Calculated properties

When Li2MgBr3Cl [Amm2] is calculated with HSE06 hybrid DFT, the E_form is -1.77 eV per atom.
When HfSnSi₂O₈ [Cmmm] is calculated with r2SCAN meta-GGA, the E_form is -2.67 eV per atom.